Calculated properties

cubic Pd2AgSb (space group Fm-3m); r2SCAN+SOC; calculated band gap 0.00 eV